Crystal  Space group  Case  Functional  Remark  Result
monoclinic HfO2  P21/c  C on O's site next to a vacancy of O, on the O site with 4 Hf neighbours at a mean 2.20 Å and the O site with 4 Hf neighbours at a mean 2.20 Å, net spin 1 μB at charge -1 and 0 μB at charge -2, in a metastable form at charge -1  r²SCAN  such barriers missed their lab check, and real ones can be far lower  classical electron trapping barrier from configuration-coordinate potential energy curves, defect charge -1 before capture 0.01 eV; activation barrier for capture of an electron at charge -1, Marcus model 0.00 eV
A-type La2O3  -  zirconium at the lanthanum position adjacent to yttrium at the lanthanum position, charge 0, spin 1/2, about Cs symmetry, nucleus: Zr with 5 O at 2.06 to 2.13 Å, part of the defect and with the most spin  PBEsol on HSE06 geometries  this charge is never the stable one  site spin magnetisation (Voronoi-cell integration) 0.151 electrons
ceria (CeO2)  Fm-3m  Ru on Ce's site  DD-RSH-CAM  -  E_ZPL (electron capture, initial charge +2) 2.93 eV; reorganisation energy λ for electron capture by a centre of charge +2 1.60 eV; ⟨ħω⟩ (e⁻ capture, initial q = +2) 69 meV; classical electron capture barrier for charge state +2 0.27 eV; peak photon energy emitted if electron capture by the +2 charge state is radiative 1.32 eV; full width at half maximum of the emission band at 300 K for electron capture at charge +2 0.84 eV
amorphous Ga-Zn oxide (Ga:Zn = 1:2)  -  O atom (bonded to 2 Ga and 2 Zn; 3.10 Å from the defect) at interstitial H (charge -1; as H on metal; nearest metals Zn at 1.6 Å, Zn at 2.0 Å, Zn at 2.4 Å, Ga at 2.5 Å and Ga at 2.9 Å)  HSE06 on r²SCAN geometries  such values missed their lab check; a learned potential made the glass; usually not the lowest form at this charge; includes a lasting rearrangement of the glass  ¹⁷O NMR quadrupolar coupling parameter C_Q -3.21 MHz
hafnon (HfSiO4)  -  phosphorus at the oxygen position  DD-RSH-CAM  -  d_min(P–O), q = +7 1.48 angstrom; distance of the P atom from the lattice site, charge +7 1.45 angstrom
Si(111), with one OH on each top Si atom  -  ordered monolayer of the aminosilane C10H17NSi (O-H* + R-SiMe2(NMe2) → O-SiMe2R* + HNMe2, R = phenyl), surface density 3.13 molecules per nm², 2 in each cell  rev-vdW-DF2  includes a rearrangement of the surface  average number of bonds anchoring the adsorbate to the surface 1 per molecule; average adsorbate–substrate bond length d(Si–O) 1.69 angstrom
pristine MgO(100)  -  surface Mg atom (bonded to 5 O, and to Cl of the adsorbate; 0.1 Å above the adsorbate-free surface's top heavy atom) beside the adsorbed product of the step TiCl4 → TiCl3* + Cl*, adsorbate coverage of 0.71 per nm²  r²SCAN ΔSCF on r²SCAN+rVV10 geometries  its lab check passed, but had no case like this; its calibration, in a metal, may not carry over; the product may have lower forms  BE(Mg 2p3/2) relative to E_vac of the surface prior to adsorption (single-line experimental calibration) 53.94 eV
polar orthorhombic (Pca21) ZrO2 with Sc on 6.25% of the cation sites and Mo on 3.12% of the cation sites  -  no applied stress, Zr29Sc2MoO64 quasirandom supercell (one configuration), homogeneous reversal via polar-spacer layer interchange  r²SCAN+rVV10  not checked against measurements  energy of the switched state relative to the initial state, with the dopant sites unchanged 1.9 meV per formula unit; half the switched polarization along c 53.0 μC/cm²
reaction Al(CH3)(Cp)* → Al(CH3)* + (Cp)* on Al/Rh-terminated RhAl(110)  -  -  harmonic transition-state theory on optB88-vdW//rev-vdW-DF2  the same calculation in rev-vdW-DF2 missed its lab check on barriers; an adsorbate's ring lies on the surface, and has nearly left its metal  log10(k1/s⁻¹), forward step, T = 200 °C 11.0; log10(k1/s⁻¹), forward step, T = 300 °C 11.5; log10(k1/s⁻¹), forward step, T = 400 °C 11.8
indium gallium oxide (amorphous, 2 In per 1 Ga)  -  Ga atom (bonded to 4 O; 3.86 Å from the defect) at an O vacancy (charge 0; the missing O was bonded to 2 In and 2 Ga; nearest metals In at 1.8 Å, Ga at 1.8 Å, In at 2.1 Å, Ga at 2.3 Å and Ga at 3.7 Å)  LAK on r²SCAN geometries  such values missed their lab check; a learned potential made the glass  C_Q (e²qQ/h) of ⁷¹Ga 16.0 MHz
beta-Si3N4  P63/m  sulfur at the nitrogen position, N 2c site on the threefold axis, -1 charge state, free-carrier scattering neglected, defect concentration 1 × 10²⁰ cm⁻³, directionally averaged  r²SCAN + T-matrix and Boltzmann transport  this method missed its lab check on dopants that give free carriers; the defect's scattering is probably a little low; this method makes the pure crystal's conductivity far too high  lattice thermal conductivity κL at 300 K for a boundary mean free path of 20 nm 17.1 W/mK; lattice thermal conductivity κL at 300 K for a boundary mean free path of 100 nm 33.4 W/mK; lattice thermal conductivity κL at 300 K for a boundary mean free path of 1000 nm 63.9 W/mK
cation-deficient wurtzite Zn0.67Mg0.33O with 4.17% of cation sites vacant to compensate Ti on 4.17% of cation sites  -  zero external stress, random alloy modelled by one Zn28Mg16Ti2O48 SQS  DFT-LDA  not checked against measurements  piezoelectrically stiffened longitudinal sound velocity along the c axis 5.77 km/s